First-principles data

1. a free-standing (001) film of 6 cation layers cut from polar orthorhombic (Pca21) HfO2, polar axis c, with 2 × (F⁻ added on the positive face and O replaced by F on the negative face) per 26 Å² cell, faces named by its polarization as cut: one-shot HSE06 on r2SCAN+rVV10 orbitals and geometries (remark: not checked against measurements) E(parent bulk) − E(monoclinic P21/c bulk) 71.9 meV per cation
2. a free-standing (001) film of 8 cation layers cut from polar orthorhombic (Pca21) ZrO2, polar axis c, bare, faces named by its polarization as cut: one-shot HSE06 on r2SCAN+rVV10 orbitals and geometries (remark: not checked against measurements) E(parent bulk) − E(monoclinic P21/c bulk) 62.4 meV per cation